First-principles data

formula	space group	system	theory	result
wurtzite AlN	P63mc	Li on Al's site next to Si on Al's site, charge -1, atom: Li with 4 N at 2.00 to 2.10 Å, part of the defect	DFT (r2SCAN)	net Bader charge on Li in the ground state 0.83 e
Nb₂N	P-31m	lithium interstitial	DFT (r2SCAN)	net Bader charge of lithium 0.74 e; local magnetic moment on Li 0 Bohr magnetons; defect relaxation volume 6.2 Å³; closest Li-N contact 2.24 Å; closest Li-Nb contact 2.25 Å
Ni3Si	Pm-3m	Li migration by the interstitial mechanism	DFT (r2SCAN)	QTAIM charge of Li in the ground-state configuration 0.77 e; local magnetic moment on Li in the most stable configuration 0 Bohr magnetons; ground-state relaxation volume 13.8 Å³; closest Li-Ni contact in the lowest-energy structure 1.88 Å; closest Li-Si contact in the lowest-energy structure 2.15 Å
wurtzite GaN	-	complex formed by a lithium substitutional on gallium and a fluorine interstitial, charge -1, atom: Li with 1 F at 1.75 Å, 3 N at 1.95 to 2.03 Å and 3 Ga at 2.66 to 2.72 Å, part of the defect	DFT (r2SCAN)	net Bader charge on Li in the ground state 0.83 e
monoclinic Ga₂O₃	-	complex formed by a nitrogen substitutional on oxygen and a lithium interstitial, charge 0, on the O site with 4 Ga at 1.87 to 2.07 Å, atom: Li with 4 O at 1.77 to 2.13 Å and 2 Ga at 2.30 to 2.34 Å, part of the defect	DFT (r2SCAN)	net Bader charge on Li in the ground state 0.82 e